Computed values

r2SCAN+rVV10 run on C6HCl6N [Pbcm, No. 57] finished: calculated VBM–CBM gap = 3.49 eV
r2SCAN meta-GGA run on Zr2NiZn [P4/mmm, No. 123] finished: calculated VBM–CBM gap = 0.00 eV
HSE06 hybrid DFT run on KBC4N4 [I41/a, No. 88] finished: calculated VBM–CBM gap = 7.85 eV
HSE06 hybrid DFT run on BaSrRu2Ge2 [P4mm, No. 99] finished: calculated VBM–CBM gap = 0.00 eV